Calculated properties

SCAN+rVV10 predicts that the (001) cubic SnPdS surface (P213) (6.1 Å thick layer) has an E_vac − E_VBM of 4.76 eV.